Simulation summary

According to r2SCAN, triclinic PtP$_{2}$O$_{7}$ in P$\bar{1}$ has a n(Pt 5d) per atom summed over filled states of 7.6, a DOS-weighted average of E − E$_{VBM}$ over occupied Pt 5d states of -3.81 eV, a n(P 3p) per atom summed over filled states of 1.1, a DOS-weighted average of E − E$_{VBM}$ over occupied P 3p states of -6.41 eV, a n(O 2p) per atom summed over filled states of 5.0 and a DOS-weighted average of E − E$_{VBM}$ over occupied O 2p states of -4.08 eV. At the r2SCAN level, monoclinic Y$_{3}$PdSi$_{3}$ in C2/m shows a n(Y 4d) per atom summed over filled states of 2.1, an Y 4d-band center vs. E$_{F}$ (occupied states) of -2.20 eV, a n(Pd 4d) per atom summed over filled states of 9.2, a Pd 4d-band center vs. E$_{F}$ (occupied states) of -3.71 eV, a n(Si 3p) per atom summed over filled states of 3.0 and a Si 3p-band center vs. E$_{F}$ (occupied states) of -2.85 eV. At the r2SCAN level, monoclinic Ti$_{2}$FeAs in P2$_{1}$/m shows a n(As 4p) per atom summed over filled states of 4.0 and an As 4p-band center vs. E$_{F}$ (occupied states) of -4.34 eV. According to r2SCAN+rVV10, rhombohedral Y$_{8}$AsTe$_{3}$S$_{3}$ in R$\bar{3}$m has a n(Y 4d) per atom summed over filled states of 2.2, a n(As 4s) per atom summed over filled states of 1.5, an As 4s-band center vs. E$_{F}$ (occupied states) of -11.48 eV, a n(As 4p) per atom summed over filled states of 3.9, an As 4p-band center vs. E$_{F}$ (occupied states) of -3.40 eV and a n(Te 5s) per atom summed over filled states of 1.6. At the r2SCAN level, monoclinic Mg$_{7}$Pd$_{2}$Zn$_{2}$ in C2/m shows a n(Pd 4d) per atom summed over filled states of 9.7, a Pd 4d-band center vs. E$_{F}$ (occupied states) of -3.37 eV, a n(Zn 3d) per atom summed over filled states of 10 and a Zn 3d-band center vs. E$_{F}$ (occupied states) of -7.46 eV. According to r2SCAN, trigonal BiSnSbO$_{6}$ in P$\bar{3}$1c has a n(O 2p) per atom summed over filled states of 5.0 and a DOS-weighted average of E − E$_{VBM}$ over occupied O 2p states of -2.97 eV. At the r2SCAN level, LaCu2Ga2 in I4/mmm shows a n(Ga 4s) per atom summed over filled states of 1.2, a Ga 4s-band center vs. E$_{F}$ (occupied states) of -6.24 eV, a n(Ga 4p) per atom summed over filled states of 2.3 and a Ga 4p-band center vs. E$_{F}$ (occupied states) of -2.80 eV. At the r2SCAN level, MgAg2ZnGa in P3m1 shows a n(Ag 4d) per atom summed over filled states of 9.8, an Ag 4d-band center vs. E$_{F}$ (occupied states) of -5.60 eV, a n(Zn 3d) per atom summed over filled states of 10, a Zn 3d-band center vs. E$_{F}$ (occupied states) of -7.41 eV, a n(Ga 4s) per atom summed over filled states of 1.5 and a Ga 4s-band center vs. E$_{F}$ (occupied states) of -6.25 eV. At the r2SCAN level, monoclinic CrFe$_{5}$Ni$_{6}$ in C2/m shows a n(Cr 3d) per atom summed over filled states of 5.1, a Cr 3d-band center vs. E$_{F}$ (occupied states) of -2.88 eV, a n(Fe 3d) per atom summed over filled states of 6.7, a Fe 3d-band center vs. E$_{F}$ (occupied states) of -3.22 eV, a n(Ni 3d) per atom summed over filled states of 8.8 and a Ni 3d-band center vs. E$_{F}$ (occupied states) of -2.41 eV. According to r2SCAN+rVV10, monoclinic C$_{12}$H$_{10}$O$_{2}$S$_{2}$ in P2$_{1}$/c has a n(C 2p) per atom summed over filled states of 2.8, a DOS-weighted average of E − E$_{VBM}$ over occupied C 2p states of -4.63 eV, a n(H 1s) per atom summed over filled states of 0.7, a DOS-weighted average of E − E$_{VBM}$ over occupied H 1s states of -5.31 eV, a n(O 2p) per atom summed over filled states of 4.6 and a DOS-weighted average of E − E$_{VBM}$ over occupied O 2p states of -3.45 eV. At the r2SCAN level, hexagonal Sc$_{2}$HfGa$_{6}$ in P6/mmm shows a n(Sc 3d) per atom summed over filled states of 2.0, a Sc 3d-band center vs. E$_{F}$ (occupied states) of -2.07 eV, a n(Hf 5d) per atom summed over filled states of 3.2, a Hf 5d-band center vs. E$_{F}$ (occupied states) of -2.71 eV, a n(Ga 4s) per atom summed over filled states of 1.0 and a Ga 4s-band center vs. E$_{F}$ (occupied states) of -7.79 eV. According to r2SCAN+rVV10, monoclinic Na$_{3}$TlBi$_{2}$Se$_{6}$ in C2/m has a n(Tl 6s) per atom summed over filled states of 1.2, a DOS-weighted average of E − E$_{VBM}$ over occupied Tl 6s states of -5.92 eV, a n(Tl 6p) per atom summed over filled states of 1.5, a n(Bi 6s) per atom summed over filled states of 2.0, a DOS-weighted average of E − E$_{VBM}$ over occupied Bi 6s states of -9.85 eV and a n(Bi 6p) per atom summed over filled states of 2.2.